Simulation summary

InAl4As2Sb3 in Cm, uniaxial [010] strain of -1% by PET-OMAD-S+D3(BJ) (machine-learned potential) → mean atomic volume 26.3 A^3/atom
GaAl2N2P in P3m1, uniaxial [11-20] strain of -0.75% by HSE06 → DOS near E_F (about ±0.2 eV) 0.038 states/eV per atom
Pb2TeBr2 in R-3m by LDA → mean atomic volume 32.7 A^3/atom
Sr4CaCdO6 in C2/m by LDA (remark: doubtful) → directionally averaged hole effective mass (harmonic mean) 1.612 m_0